crystal & space group & functional & surface energy σ [J/m^2] \\
\hline
BaSrAg2O4(102) & P4/mmm & r2SCAN meta-GGA & 0.82 \\